gaseous B(NH3), name: ammineboron; binary-encounter-Bethe (BEB) theory on G0W0 levels//ωB97X-D3(BJ) (remark: not checked against measurements); total ionization cross section at an incident electron energy of 8 eV: 0.599 Å²; total ionization cross section at an incident electron energy of 10 eV: 1.40 Å²; total ionization cross section at an incident electron energy of 12 eV: 2.18 Å²; total ionization cross section at an incident electron energy of 15 eV: 3.06 Å²; total ionization cross section at an incident electron energy of 20 eV: 4.15 Å²; total ionization cross section at an incident electron energy of 30 eV: 5.66 Å²
gaseous Ir(Me-amd)(C2H4), name: (N,N'-dimethylacetamidinato)(ethylene)iridium; binary-encounter-Bethe (BEB) theory on G0W0 levels//ωB97X-D3(BJ) (remark: not checked against measurements); total ionization cross section at an incident electron energy of 8 eV: 0.800 Å²; total ionization cross section at an incident electron energy of 10 eV: 2.63 Å²; total ionization cross section at an incident electron energy of 12 eV: 4.69 Å²; total ionization cross section at an incident electron energy of 15 eV: 8.29 Å²; total ionization cross section at an incident electron energy of 20 eV: 14.9 Å²; total ionization cross section at an incident electron energy of 30 eV: 23.9 Å²
gaseous Fe(CO)4(N2), name: tetracarbonyl(dinitrogen)iron; binary-encounter-Bethe (BEB) theory on G0W0 levels//ωB97X-D3(BJ) (remark: not checked against measurements); total ionization cross section at an incident electron energy of 8 eV: 0.000692 Å²; total ionization cross section at an incident electron energy of 10 eV: 0.402 Å²; total ionization cross section at an incident electron energy of 12 eV: 0.939 Å²; total ionization cross section at an incident electron energy of 15 eV: 1.68 Å²; total ionization cross section at an incident electron energy of 20 eV: 4.52 Å²; total ionization cross section at an incident electron energy of 30 eV: 10.2 Å²
gaseous Mo(CO)5(CNMe), name: pentacarbonyl(methyl isocyanide)molybdenum; binary-encounter-Bethe (BEB) theory on G0W0 levels//ωB97X-D3(BJ) (remark: not checked against measurements); total ionization cross section at an incident electron energy of 8 eV: 0.239 Å²; total ionization cross section at an incident electron energy of 10 eV: 1.45 Å²; total ionization cross section at an incident electron energy of 12 eV: 2.55 Å²; total ionization cross section at an incident electron energy of 15 eV: 4.42 Å²; total ionization cross section at an incident electron energy of 20 eV: 9.87 Å²; total ionization cross section at an incident electron energy of 30 eV: 18.5 Å²
gaseous Hf(OEt)2, name: diethoxohafnium; binary-encounter-Bethe (BEB) theory on G0W0 levels//ωB97X-D3(BJ) (remark: not checked against measurements); total ionization cross section at an incident electron energy of 8 eV: 0.948 Å²; total ionization cross section at an incident electron energy of 10 eV: 1.98 Å²; total ionization cross section at an incident electron energy of 12 eV: 3.12 Å²; total ionization cross section at an incident electron energy of 15 eV: 5.31 Å²; total ionization cross section at an incident electron energy of 20 eV: 9.64 Å²; total ionization cross section at an incident electron energy of 30 eV: 15.6 Å²
gaseous GaMePh, name: methyl(phenyl)gallium; binary-encounter-Bethe (BEB) theory on G0W0 levels//ωB97X-D3(BJ) (remark: not checked against measurements); total ionization cross section at an incident electron energy of 8 eV: 0.132 Å²; total ionization cross section at an incident electron energy of 10 eV: 0.762 Å²; total ionization cross section at an incident electron energy of 12 eV: 1.98 Å²; total ionization cross section at an incident electron energy of 15 eV: 4.40 Å²; total ionization cross section at an incident electron energy of 20 eV: 9.00 Å²; total ionization cross section at an incident electron energy of 30 eV: 15.3 Å²
gaseous Lu(OH)2, name: dihydroxolutetium; binary-encounter-Bethe (BEB) theory on G0W0 levels//ωB97X-D3(BJ) (remark: not checked against measurements); total ionization cross section at an incident electron energy of 8 eV: 0.445 Å²; total ionization cross section at an incident electron energy of 10 eV: 0.897 Å²; total ionization cross section at an incident electron energy of 12 eV: 1.40 Å²; total ionization cross section at an incident electron energy of 15 eV: 2.53 Å²; total ionization cross section at an incident electron energy of 20 eV: 4.17 Å²; total ionization cross section at an incident electron energy of 30 eV: 6.18 Å²
gaseous TeH(hmds), name: (bis(trimethylsilyl)amido)hydridotellurium; binary-encounter-Bethe (BEB) theory on G0W0 levels//ωB97X-D3(BJ) (remark: not checked against measurements); total ionization cross section at an incident electron energy of 8 eV: 0.00489 Å²; total ionization cross section at an incident electron energy of 10 eV: 0.833 Å²; total ionization cross section at an incident electron energy of 12 eV: 2.34 Å²; total ionization cross section at an incident electron energy of 15 eV: 6.39 Å²; total ionization cross section at an incident electron energy of 20 eV: 14.8 Å²; total ionization cross section at an incident electron energy of 30 eV: 25.9 Å²
gaseous Sc(MeCp)3, name: tris(methylcyclopentadienyl)scandium; binary-encounter-Bethe (BEB) theory on G0W0 levels//ωB97X-D3(BJ) (remark: not checked against measurements); total ionization cross section at an incident electron energy of 8 eV: 0.393 Å²; total ionization cross section at an incident electron energy of 10 eV: 2.57 Å²; total ionization cross section at an incident electron energy of 12 eV: 5.00 Å²; total ionization cross section at an incident electron energy of 15 eV: 10.7 Å²; total ionization cross section at an incident electron energy of 20 eV: 21.5 Å²; total ionization cross section at an incident electron energy of 30 eV: 36.8 Å²
gaseous SnH2(NH2), name: amidodihydridotin; binary-encounter-Bethe (BEB) theory on G0W0 levels//ωB97X-D3(BJ) (remark: not checked against measurements); total ionization cross section at an incident electron energy of 8 eV: 0.0106 Å²; total ionization cross section at an incident electron energy of 10 eV: 0.340 Å²; total ionization cross section at an incident electron energy of 12 eV: 0.884 Å²; total ionization cross section at an incident electron energy of 15 eV: 2.17 Å²; total ionization cross section at an incident electron energy of 20 eV: 4.16 Å²; total ionization cross section at an incident electron energy of 30 eV: 6.60 Å²